Calculated properties

The Os_Cl^0 defect in a sheet of OsO2Cl2 (supercell of 20 atoms) was studied in LDA, where its electronic density of states near the Fermi level (within about 0.4 eV) equals 0.707 states/eV per atom.
The Vac_C^0 defect (next to 6 Ta) in Zr2Ta2MoC5 (C2/m) (supercell of 30 atoms) was studied in HSE06, where its electronic density of states near the Fermi level (within about 0.4 eV) equals 0.233 states/eV per atom.
Within HISS, the Al_Hg defect in Cs2HgF5 (P4/mmm) (substituted fraction x = 1/4) (remark: doubtful: the cells may differ in a second way, such as a distortion that only some of them made, so their differences needn't come from the stated change) is found to have an electronic density of states near the Fermi level (within about 0.4 eV) of 0.180 states/eV per atom.
Within HSEsol, V3Co (Pm-3n) is found to have an electronic density of states near the Fermi level (within about 0.4 eV) of 0.533 states/eV per atom.
The In_Au^0 defect (site 4 of 5) in Au5In6Sb4 (P1) (supercell of 30 atoms) was studied in r²SCAN, where its electronic density of states near the Fermi level (within about 0.4 eV) equals 0.350 states/eV per atom.
TiTa2Ru6Al3 (P-3m1) was studied in r2SCAN+SOC, where its electronic density of states near the Fermi level (within about 0.4 eV) equals 0.496 states/eV per atom.
The Al_Si defect (site 3 of 3) in NbSi7C8 (P-4m2) (substituted fraction x = 1/14) was studied in r2SCAN+SOC, where its electronic density of states near the Fermi level (within about 0.4 eV) equals 0.213 states/eV per atom.
The Vac_W^0 defect in WTiMo2Te8 (P-6m2) (supercell of 48 atoms) was studied in r2SCAN+SOC, where its electronic density of states near the Fermi level (within about 0.4 eV) equals 0.355 states/eV per atom.
Ti substituting for Nb in Ta2NbWC3 (R3m) (1 in 4) was studied in SCAN+rVV10, where its electronic density of states near the Fermi level (within about 0.4 eV) equals 0.366 states/eV per atom.
A neutral Mo vacancy in Ti3MoSi4 (Pmmm) (32-atom cell) was studied in r²SCAN, where its electronic density of states near the Fermi level (within about 0.4 eV) equals 0.602 states/eV per atom.
The Ru_Hf^0 defect in Hf2Ru6C (Fm-3m) (supercell of 36 atoms) was studied in r²SCAN, where its electronic density of states near the Fermi level (within about 0.4 eV) equals 0.804 states/eV per atom.
Within PBEsol, the Ni_Ag defect (site 1 of 3) in PdAu2Ag5 (Pbam) (dopant: Ni, 5%) is found to have an electronic density of states near the Fermi level (within about 0.4 eV) of 0.348 states/eV per atom.